First-principles data

According to rev-vdW-DF2, the reaction SiH3* → SiH2* + H* on Ni/Si-terminated NiSi(010) (axes b < a < c) has a stretched Si-H bond length in the TS geometry (bond breaking) of 2.10 Å, an imaginary frequency of the transition state (magnitude, rigid slab) of 255 cm-1, a net adsorbate charge at the transition state from Bader analysis of -0.23 e and a ΔE_ZPE‡ for the forward reaction of -0.07 eV.
At the rev-vdW-DF2 level, Si3H8* → SiH3SiH2SiH2* + H* on Si-terminated tetragonal MoSi2(112) with 16.9 preadsorbed Si atoms/nm² (1.24 nm² cell) (remark: the layer has a lower arrangement that the search missed; the surface itself rearranges; counts from the reactant's rearranged layer) shows a stretched Si-H bond length in the TS geometry (bond breaking) of 1.73 Å, an imaginary frequency of the transition state (magnitude, rigid slab) of 68 cm-1, a net adsorbate charge at the transition state from Bader analysis of -0.34 e and a ΔE_ZPE‡ for the forward reaction of -0.03 eV.
At the rev-vdW-DF2 level, the reaction Si2H6* → SiH3SiH2* + H* on Si/Ti-terminated C54-TiSi2(131) (axes a < b < c) shows a stretched Si-H bond length in the TS geometry (bond breaking) of 1.88 Å, an imaginary frequency of the transition state (magnitude, rigid slab) of 392 cm-1, a net adsorbate charge at the transition state from Bader analysis of -0.76 e and a ΔE_ZPE‡ for the forward reaction of -0.05 eV.
At the rev-vdW-DF2 level, the surface reaction SiHF3* → SiF3* + H* on the Ni-terminated δ-Ni2Si(100) surface (axes b < a < c) (remark: it probably has a faster way to split) shows a stretched Si-H bond length in the TS geometry (bond breaking) of 2.21 Å, an imaginary frequency of the transition state (magnitude, rigid slab) of 257 cm-1, a net adsorbate charge at the transition state from Bader analysis of -0.16 e and a ΔE_ZPE‡ for the forward reaction of -0.05 eV.
According to rev-vdW-DF2, the reaction Si2H6* + Cl* → SiH3SiH2* + HCl* on Si-terminated NiSi2(111) has a stretched Si-H bond length in the TS geometry (bond breaking) of 1.88 Å, a forming H-Cl bond distance at the TS of 1.59 Å, an imaginary frequency of the transition state (magnitude, rigid slab) of 842 cm-1, a net adsorbate charge at the transition state from Bader analysis of -0.27 e and a ΔE_ZPE‡ for the forward reaction of -0.12 eV.
According to rev-vdW-DF2, SiH2N(CH3)2(a) → SiHN(CH3)2(a) + H(a) on the (110) face of CsCl-prototype RuSi terminated by both Ru and Si has a stretched Si-H bond length in the TS geometry (bond breaking) of 3.47 Å, an imaginary frequency of the transition state (magnitude, rigid slab) of 495 cm-1, a net adsorbate charge at the transition state from Bader analysis of -0.09 e and a ΔE_ZPE‡ for the forward reaction of -0.09 eV.
At the rev-vdW-DF2 level, cleavage of hydrogen from surface-bound SiHI3, with SiI3 and H both staying adsorbed, on TaSi2(10-12) terminated by silicon shows a stretched Si-H bond length in the TS geometry (bond breaking) of 1.60 Å, an imaginary frequency of the transition state (magnitude, rigid slab) of 161 cm-1, a net adsorbate charge at the transition state from Bader analysis of -0.22 e and a ΔE_ZPE‡ for the forward reaction of -0.03 eV.
At the rev-vdW-DF2 level, the dissociation of adsorbed SiH2OH into adsorbed SiHOH and H on Mo(111) shows a stretched Si-H bond length in the TS geometry (bond breaking) of 1.81 Å, an imaginary frequency of the transition state (magnitude, rigid slab) of 524 cm-1, a net adsorbate charge at the transition state from Bader analysis of -0.80 e and a ΔE_ZPE‡ for the forward reaction of -0.05 eV.
According to rev-vdW-DF2, the reaction SiHCl* → SiCl* + H* on Si-terminated IrSi(011) (axes b < a < c) (remark: the saddle has no imaginary mode on a rigid slab) has a stretched Si-H bond length in the TS geometry (bond breaking) of 2.36 Å, a net adsorbate charge at the transition state from Bader analysis of 0.23 e and a ΔE_ZPE‡ for the forward reaction of -0.04 eV.
According to rev-vdW-DF2, the reaction SiH2F2* → SiHF2* + H* on Si-terminated NbSi2(10-12) has a stretched Si-H bond length in the TS geometry (bond breaking) of 2.02 Å, an imaginary frequency of the transition state (magnitude, rigid slab) of 563 cm-1, a net adsorbate charge at the transition state from Bader analysis of -0.73 e and a ΔE_ZPE‡ for the forward reaction of -0.07 eV.
According to rev-vdW-DF2, cleavage of hydrogen from surface-bound SiH3Cl, with SiH2Cl and H both staying adsorbed, on CoSi2(111) terminated by silicon (remark: DFT didn't follow the whole path) has a stretched Si-H bond length in the TS geometry (bond breaking) of 1.53 Å, an imaginary frequency of the transition state (magnitude, rigid slab) of 81 cm-1, a net adsorbate charge at the transition state from Bader analysis of 0.00 e and a ΔE_ZPE‡ for the forward reaction of -0.04 eV.
According to rev-vdW-DF2, the loss of one H atom from adsorbed SiHI2 to the Co/Si-terminated CoSi(100) surface, leaving SiI2* and H* has a stretched Si-H bond length in the TS geometry (bond breaking) of 2.20 Å, an imaginary frequency of the transition state (magnitude, rigid slab) of 216 cm-1, a net adsorbate charge at the transition state from Bader analysis of -0.05 e and a ΔE_ZPE‡ for the forward reaction of -0.03 eV.
At the rev-vdW-DF2 level, the reaction SiHN(C(CH3)(NCH3))(CH3)* → SiN(C(CH3)(NCH3))(CH3)* + H* on Co(0001) shows a stretched Si-H bond length in the TS geometry (bond breaking) of 1.99 Å, an imaginary frequency of the transition state (magnitude, rigid slab) of 533 cm-1, a net adsorbate charge at the transition state from Bader analysis of -0.35 e and a ΔE_ZPE‡ for the forward reaction of -0.11 eV.
According to rev-vdW-DF2, the reaction cyclo[CH(SiH3)CHCHCHCH]* → cyclo[CH(SiH2)CHCHCHCH]* + H* on Si-terminated TiSi(210) (axes b < c < a) has a stretched Si-H bond length in the TS geometry (bond breaking) of 1.93 Å, an imaginary frequency of the transition state (magnitude, rigid slab) of 367 cm-1, a net adsorbate charge at the transition state from Bader analysis of -1.22 e and a ΔE_ZPE‡ for the forward reaction of -0.11 eV.
At the rev-vdW-DF2 level, the dissociation of adsorbed SiH2F into adsorbed SiHF and H on W(110) shows a stretched Si-H bond length in the TS geometry (bond breaking) of 2.24 Å, an imaginary frequency of the transition state (magnitude, rigid slab) of 433 cm-1 and a net adsorbate charge at the transition state from Bader analysis of -0.65 e.
At the rev-vdW-DF2 level, the reaction SiH4* + I* → SiH3* + HI* on Si-terminated ZrSi2(021) (axes c < a < b) shows a stretched Si-H bond length in the TS geometry (bond breaking) of 2.07 Å, a forming H-I bond distance at the TS of 1.87 Å, an imaginary frequency of the transition state (magnitude, rigid slab) of 469 cm-1, a net adsorbate charge at the transition state from Bader analysis of -0.43 e and a ΔE_ZPE‡ for the forward reaction of -0.11 eV.
At the rev-vdW-DF2 level, the reaction SiH2N(C(CH3)(NCH(CH3)2))(CH(CH3)2)* → SiHN(C(CH3)(NCH(CH3)2))(CH(CH3)2)* + H* on Cu(111) shows a stretched Si-H bond length in the TS geometry (bond breaking) of 2.20 Å, an imaginary frequency of the transition state (magnitude, rigid slab) of 548 cm-1, a net adsorbate charge at the transition state from Bader analysis of -0.05 e and a ΔE_ZPE‡ for the forward reaction of -0.11 eV.
According to rev-vdW-DF2, the reaction SiH3* → SiH2* + H* on Si-terminated Mo3Si(110) has a stretched Si-H bond length in the TS geometry (bond breaking) of 2.32 Å, an imaginary frequency of the transition state (magnitude, rigid slab) of 436 cm-1, a net adsorbate charge at the transition state from Bader analysis of -0.40 e and a ΔE_ZPE‡ for the forward reaction of -0.06 eV.
At the rev-vdW-DF2 level, SiH2I2* → SiHI2* + H* on the Si-terminated tetragonal WSi2(112) surface shows a stretched Si-H bond length in the TS geometry (bond breaking) of 1.58 Å, an imaginary frequency of the transition state (magnitude, rigid slab) of 151 cm-1, a net adsorbate charge at the transition state from Bader analysis of -0.11 e and a ΔE_ZPE‡ for the forward reaction of -0.06 eV.